First-principles data

[DFT-LDA] anatase HfO2 in I41/amd: crystallographic density Dx = 8.632 g/cm^3, average nearest-neighbor distance = 2.034 Å, a-axis length = 3.946 Å, lattice constant c = 10.40 Å, shortest interatomic distance involving Hf = 2.034 Å [observed: HfO2 (phase not stated): density 10.108 g/cm³ (X-ray diffraction)]
[GGA-PBE] tetragonal Co7 Fe8 Ni1 in P4/mmm, #123, +2% biaxial strain parallel to (001): electronic density of states near the Fermi level (within about 0.4 eV) = 0.815 states/eV per atom, DOS spin polarization near EF = -62.72 %, largest local magnetic moment (spin contribution) = 2.790 Bohr magnetons, strain-induced change in total energy = 5.812 meV/atom, mean in-plane stress σ∥ (positive = tensile) = 4.045 GPa
[HSE] rhombohedral BiAlO3: calculated bandgap = 4.0 eV
[r2SCAN+D3(BJ)] tetragonal Al2 Ga1 In1 N4 in P-42m, #111: CBM effective mass = 0.23 m0
[r²SCAN] 2H-silicon carbide in P6_3mc, #186: incompressibility = 228 GPa [observed: SiC (3C, F-43m): bulk modulus 227 GPa (Raman)]
[PW91] monoclinic Ge2 Se1 Sn2 Te3 in Cm, #8 (remark: doubtful: the gap is so narrow that the bands may be inverted): CBM effective mass = 0.21 m0
[RPBE] alpha-lithium aluminate, uniaxial [0001] strain of -1.5% (remark: without LO-TO splitting): top zone-centre optical mode = 697 cm⁻¹
[PBE+D3(BJ)] trigonal sulfur in P3_221, #154: calculated bandgap = 1.7 eV [observed: S (Fddd): band gap 2.65 eV (direct)]
[GGA-PBE] trigonal Al2 Ga1 N3 in P3m1, #156: a-axis length = 3.158 Å, lattice constant c = 15.29 Å, crystallographic density Dx = 4.167 g/cm^3, average nearest-neighbor distance = 1.918 Å
[r2SCAN+rVV10] tetragonal Ba1 Hf2 O6 Pb1 in P4/mmm, #123, at 7.5 gigapascals: calculated bandgap = 4.1 eV
[GGA-PBE] thortveitite-type scandium disilicate: heat of formation = -3.2 eV per atom
[rev-vdW-DF2] monoclinic Mo3 S3 Te5 W1 in Pm, #6, at 3 gigapascals: maximum distance from Te to its first-shell neighbors = 2.730 Å, (V − V0)/V0 = -6.130 %
[PET-MAD-S 1.6 (machine-learned potential)] orthorhombic ZnSiN2 in Pna21: mean atomic volume = 10 Å^3/atom
[r²SCAN] monoclinic K2 Pb1 Si1 Te4 in C2/m, #12: electronic density of states near the Fermi level (within about 0.2 eV) = 0.442 states/eV per atom
[GGA-PBE] monoclinic Al3 As1 Ga3 N5 in Cm, #8, +2% biaxial strain parallel to (001): a-axis length = 12.57 Å, b = 3.364 Å, lattice constant c = 7.767 Å, crystallographic density Dx = 4.577 g/cm^3, average nearest-neighbor distance = 1.999 Å, shortest Ga nearest-neighbour distance = 1.980 Å
[r²SCAN] PtPdTe4 in P21/c, -1.2% uniaxial strain along [001]: strain-induced change in total energy = 0.808 meV/atom, axial stress under uniaxial loading (tensile positive) = -0.933 GPa
[AM05] cubic sodium hexafluoroantimonate in Fm-3m, #225: CBM effective mass = 1.01 m0
[GGA-PBE] Mg3Al2N4 in C2/c: mean atomic volume = 11 Å^3/atom
[GGA-PBEsol] InScAl4N6 in P3m1: hole effective mass mh* harmonically averaged over directions = 0.805 m0
[rev-vdW-DF2] hexagonal Hf1 Mo1 Pb2 S4 in P-6m2, #187, [1-100] axis strained by +4.5%, remaining dimensions unchanged: electronic density of states near the Fermi level (within about 0.2 eV) = 0.599 states/eV per atom, strain-induced change in total energy = 16.73 meV/atom, axial stress under uniaxial loading (tensile positive) = 4.994 GPa
[MS2] tungsten ditelluride, 2D sheet, uniaxial ΔL/L0 = +2% along the in-plane direction orthogonal to a shortest lattice vector: WF = 4.5 eV
[GGA-PBEsol] LiNbSe3 in C2/m: mean atomic volume = 21 Å^3/atom
[HSE06@PBE] orthorhombic Hf3 O8 Zr1 in Amm2, #38: calculated bandgap = 6.4 eV
[GGA-PBE] orthorhombic Ga1 In3 Se2 Te2 in F222, #22: maximum distance from Te to its first-shell neighbors = 2.839 Å